Simulation summary

YScIrNi [F-43m] by SevenNet-l3i5 (machine-learned potential) => isotropic aggregate V_P 4.404 km/s, speed of sound (shear waves, polycrystal) 1.870 km/s, Debye temperature from elastic constants 239.4 K